DFT results

a free-standing (-111) film of 3 cation layers cut from monoclinic (P21/c) HfO2 (with 4 H2O taken up on each face per 44 Å² cell) was studied in r²SCAN+rVV10 (remark: not checked against measurements), where its absolute value of the shear surface stress τxy with x parallel to the 6.69 Å lattice vector equals 0.13 N/m.